Simulation summary

formula & symmetry & system & functional & e²qQ/h for ⁶⁹Ga [MHz] & quadrupole asymmetry parameter & spin density integrated over the atom's Voronoi cell [electrons] & site-projected net spin of s character (PAW sphere) [electrons] & p-orbital spin population in the atom's PAW sphere [electrons] & d-orbital spin population in the atom's PAW sphere [electrons] \\
\hline
wurtzite GaN & P63mc & Mn on Ga's site next to interstitial F, charge -1, spin 2, about Cs symmetry, nucleus: Ga with 4 N at 1.89 to 1.96 Å, 3.22 Å from the atom with the most spin, mean of 2 alike & HSE06 & -13.5 & 0.46 & 0.007 & 0.002 & 0.003 & 0.002 \\